DFT results

transition-state theory on HSE06-D3(BJ)//r2SCAN+rVV10 with a ωB97M-V cluster correction run on β-Si3N4(0001) with 6.0 NH2 and 6.0 NH per nm², etch step (*N)2(*NH)Si(OCH3) + HCl(g) → (*N)2(*NH)SiCl + CH3OH(g) (HCl replacing OCH3), 1.50 nm² cell (remark: r2SCAN+rVV10 missed its lab check on barriers; a higher saddle may lie on the way; the saddle may be that of another motion) finished: log10 of the reaction rate per free site in s⁻¹ from the gas phase at 1 Torr and 250 °C = -11.1, log10 of the reaction rate per free site in s⁻¹ from the gas phase at 1 Torr and 600 °C = -5.2
transition-state theory on rev-vdW-DF2//r2SCAN+rVV10 run on low-cristobalite SiO2(101) with 4.9 single silanol groups per square nanometre, reaction O-Mn(C5H5)* + H2S → O-Mn(SH)* + CpH (co-reactant's ligand exchange; following O-H* + MnCp2 → O-Mn(C5H5)* + CpH; the grafted Mn is bonded to one O and one OH of the surface), 1.63 nm² cell (remark: r2SCAN+rVV10 missed its lab check on barriers; the reference surface isn't in its lowest form; the reference surface relaxed to a lower form) finished: log10 of the reaction rate per free site in s⁻¹ from the gas at 1 Torr and 100 °C = 3.7, log10 of the reaction rate per free site in s⁻¹ from the gas at 1 Torr and 200 °C = 3.3, log10 of the reaction rate per free site in s⁻¹ from the gas at 1 Torr and 300 °C = 3.1, log10 of the reaction rate per free site in s⁻¹ from the gas at 1 Torr and 400 °C = 3.0, lg(k/s⁻¹), adsorbed state → TS, at 100 °C = 8.7, lg(k/s⁻¹), adsorbed state → TS, at 200 °C = 9.4
transition-state theory on rev-vdW-DF2//r2SCAN+rVV10 run on Ge(111) with one H on each top Ge atom, etch step (*Ge)3GeBr + H2O(g) → (*Ge)2GeBr(OH) + *GeH (H2O breaking the Ge-Ge back bond), 1.25 nm² cell (remark: r2SCAN+rVV10 missed its lab check on barriers) finished: log10 of the reaction rate per free site (s⁻¹) from the gas at 1 Torr and 25 °C = -30.4, log10 of the reaction rate per free site (s⁻¹) from the gas at 1 Torr and 250 °C = -16.4, log10 of the reaction rate per free site (s⁻¹) from the gas at 1 Torr and 600 °C = -8.7, log10 of the rate coefficient in s⁻¹ for crossing the activation barrier from the adsorbed state, 25 °C = -24.4, log10 of the rate coefficient in s⁻¹ for crossing the activation barrier from the adsorbed state, 250 °C = -9.4
transition-state theory on HSE06-D3(BJ)//r2SCAN+rVV10 run on amorphous-phase Al2O3 with a clean, unfunctionalized surface, etch step CCl4(g) → CCl3 (near the surface, with no covalent bond to it) + Cl (on 1 Al), with the surface's Al-O formed, where the CCl3 is held as a cation (CCl4 breaking its C-Cl bond), 1.11 nm² cell (remark: not checked against measurements; one patch of a glass that a learned potential made) finished: log10 of the reaction rate per free site in s⁻¹ from the gas phase at 1 Torr and 250 °C = 2.9, log10 of the reaction rate per free site in s⁻¹ from the gas phase at 1 Torr and 600 °C = 2.4, log₁₀[k(25 °C)/s⁻¹] for reaction from the adsorbed complex = 4.0, log₁₀[k(250 °C)/s⁻¹] for reaction from the adsorbed complex = 7.6, log₁₀[k(600 °C)/s⁻¹] for reaction from the adsorbed complex = 9.6
transition-state theory on HSE06-D3(BJ)//r2SCAN+rVV10 run on Si0.5Ge0.5(100)-(2×1), with one H on each dimer atom, etch step H2O2(g) → H2O (near the surface, with no covalent bond to it) + O (on the site's own Ge and its neighbour Si), with the surface's Ge-Si (the named bond) parted (the first reaction of H2O2 near the Ge-Si dimer bond of (*Si)2(*SiH)GeH), near the site: one Si atom starts bonded to H at 1.49, Ge at 2.38, Ge at 2.39, Ge at 2.44 Å, 1.22 nm² cell (remark: r2SCAN+rVV10 missed its lab check on barriers; another bond may react more easily; one random arrangement of the alloy) finished: log10 of the reaction rate per free site (s⁻¹) from the gas at 1 Torr and 25 °C = -12.1, log10 of the reaction rate per free site (s⁻¹) from the gas at 1 Torr and 250 °C = -5.9, log10 of the reaction rate per free site (s⁻¹) from the gas at 1 Torr and 600 °C = -2.3, log10 of the rate coefficient in s⁻¹ for crossing the activation barrier from the adsorbed state, 25 °C = -5.4, log10 of the rate coefficient in s⁻¹ for crossing the activation barrier from the adsorbed state, 250 °C = 2.0
transition-state theory on HSE06-D3(BJ)//r2SCAN+rVV10 run on H-covered InN(0001)-2×2 with N adatoms, reaction Zn(C2H5)2(g) + H* → ZnC2H5* + C2H6(g) (exchange with a surface group; the molecule's C atom bonds to the surface group's H atom, and the rest of the molecule stays on the surface) at a surface N adatom, 1.30 nm² cell (remark: not checked against measurements; a barrierless path may exist; a higher saddle may lie on the way) finished: log10 of the reaction rate per free site in s⁻¹ from the gas at 1 Torr and 400 °C = 1.6, log10 of the reaction rate per free site in s⁻¹ from the gas at 1 Torr and 550 °C = 1.4, log10 of the reaction rate per free site in s⁻¹ from the gas at 1 Torr and 700 °C = 1.3, log10 k (s⁻¹) for barrier crossing starting from an intermediate, 400 °C = 0.3, log10 k (s⁻¹) for barrier crossing starting from an intermediate, 550 °C = 2.6, log10 k (s⁻¹) for barrier crossing starting from an intermediate, 700 °C = 4.2
transition-state theory on HSE06-D3(BJ)//r2SCAN+rVV10 with a ωB97M-V cluster correction run on otherwise H-saturated Si(001)(2×1) containing rebonded SB steps, reaction SbH3(g) → SbH2* + H* (dissociative adsorption) at the two atoms of the upper terrace's last dimer (bare Si and bare Si), 4.73 nm² cell (remark: r2SCAN+rVV10 missed its lab check on barriers; a barrierless path may exist; a lower path may exist) finished: log10 of the reaction rate per free site in s⁻¹ from the gas at 1 Torr and 400 °C = 3.4, log10 of the reaction rate per free site in s⁻¹ from the gas at 1 Torr and 600 °C = 3.2, log10 of the reaction rate per free site in s⁻¹ from the gas at 1 Torr and 800 °C = 3.2, log10 of the reaction rate per free site in s⁻¹ from the gas at 1 Torr and 1000 °C = 3.2, lg(k/s⁻¹), adsorbed state → TS, at 400 °C = 11.3, lg(k/s⁻¹), adsorbed state → TS, at 600 °C = 11.6
transition-state theory on HSE06-D3(BJ)//r2SCAN+rVV10 run on otherwise clean GaN(10-10) surface, reaction GeH4(g) + NH2* → NH(GeH3)* + H2(g) (exchange with a surface group; the two bonds swap partners) at a surface Ga atom, a neighbouring N bears H, 1.32 nm² cell (remark: not checked against measurements) finished: log10 of the reaction rate per free site in s⁻¹ from the gas at 1 Torr and 700 °C = 2.7, log10 of the reaction rate per free site in s⁻¹ from the gas at 1 Torr and 900 °C = 2.6, log10 of the reaction rate per free site in s⁻¹ from the gas at 1 Torr and 1100 °C = 2.6, log10 k (s⁻¹) for barrier crossing starting from an intermediate, 700 °C = 8.2, log10 k (s⁻¹) for barrier crossing starting from an intermediate, 900 °C = 9.1, log10 k (s⁻¹) for barrier crossing starting from an intermediate, 1100 °C = 9.7
transition-state theory on r2SCAN+rVV10 run on hydroxylated monoclinic HfO2(-111), with 2.3 terminal OH and 2.3 bridging OH per nm², reaction O-SiH(NMe2)2* + H2O → O-SiH(NMe2)(OH)* + HNMe2 (co-reactant's ligand exchange; following O-H* + SiH(NMe2)3 → O-SiH(NMe2)2* + HNMe2; the grafted Si is bonded to one O of the surface), 1.31 nm² cell (remark: this method missed its lab check on barriers; a higher saddle may lie on the way; the barrier may be largely the molecule's release from another site) finished: log10 of the reaction rate per free site (s⁻¹) from the gas phase at 1 Torr and 400 °C = 3.5, log10(kf/s⁻¹) at 100 °C starting from the adsorbed pre-reaction complex = -1.3, log10(kf/s⁻¹) at 200 °C starting from the adsorbed pre-reaction complex = 1.5, log10(kf/s⁻¹) at 300 °C starting from the adsorbed pre-reaction complex = 3.3, log10(kf/s⁻¹) at 400 °C starting from the adsorbed pre-reaction complex = 4.6
transition-state theory on r2SCAN+rVV10 run on ZrO2(-111) (monoclinic, fluorinated surface, 18.0 F/nm²), ligand transfer F* + AlCl(CH3)2 → Cl* + AlF(CH3)2, which hands Cl to a top Zr atom (originally bonded to 5 F and 3 O; already with 2 Cl in place of as many F), 1.33 nm² cell (remark: this method missed its lab check on barriers; the products lie above the transition state; the starting surface has a lower form; the surface is metastable, as it has a lower form) finished: log10 of the reaction rate per free site (s⁻¹) from the gas at 1 Torr and 350 °C = 3.9, log10 of the rate coefficient in s⁻¹ for crossing the activation barrier from the adsorbed state, 150 °C = 2.6, log10 of the rate coefficient in s⁻¹ for crossing the activation barrier from the adsorbed state, 250 °C = 4.4, log10 of the rate coefficient in s⁻¹ for crossing the activation barrier from the adsorbed state, 350 °C = 5.6
transition-state theory on HSE06-D3(BJ)//r2SCAN+rVV10 run on clean MgO(100) surface, etch step NF3(g) → F (on 1 Mg) + NF2 (on 3 Mg and 1 O), with the surface's O-Mg and Mg-O parted (NF3 breaking its N-F bond), 1.41 nm² cell (remark: not checked against measurements) finished: log10 of the reaction rate per free site in s⁻¹ from the gas phase at 1 Torr and 25 °C = -19.3, log10 of the reaction rate per free site in s⁻¹ from the gas phase at 1 Torr and 250 °C = -10.0, log10 of the reaction rate per free site in s⁻¹ from the gas phase at 1 Torr and 600 °C = -4.9, log₁₀[k(25 °C)/s⁻¹] for reaction from the adsorbed complex = -12.4, log₁₀[k(250 °C)/s⁻¹] for reaction from the adsorbed complex = -1.5, log₁₀[k(600 °C)/s⁻¹] for reaction from the adsorbed complex = 4.3
transition-state theory on HSE06-D3(BJ)//r2SCAN+rVV10 with a ωB97M-V cluster correction run on Ge(001)-(2×1):Cl, reaction H(g) + Cl* → HCl(g) (abstraction by a radical) at a surface Sn atom next to Ge, 2.56 nm² cell (remark: r2SCAN+rVV10 missed its lab check on barriers) finished: log10 of the reaction rate per free site in s⁻¹ from the gas at 1 Torr and 300 °C = 4.6, log10 of the reaction rate per free site in s⁻¹ from the gas at 1 Torr and 400 °C = 4.9, log10 of the reaction rate per free site in s⁻¹ from the gas at 1 Torr and 500 °C = 5.1
transition-state theory on RPBE//r2SCAN+rVV10 run on hydroxylated anatase TiO2(001) with 4.7×10¹⁴ cm⁻² terminal OH groups, reaction OH* + NH3 → NH2* + H2O (surface group's replacement), 1.28 nm² cell (remark: not checked against measurements; a barrierless path may exist; the barrier may be largely the molecule's release from another site) finished: log10 of the reaction rate per free site in s⁻¹ from the gas at 1 Torr and 100 °C = -15.2, log10 of the reaction rate per free site in s⁻¹ from the gas at 1 Torr and 200 °C = -11.6, log10 of the reaction rate per free site in s⁻¹ from the gas at 1 Torr and 300 °C = -9.1, log10 of the reaction rate per free site in s⁻¹ from the gas at 1 Torr and 400 °C = -7.4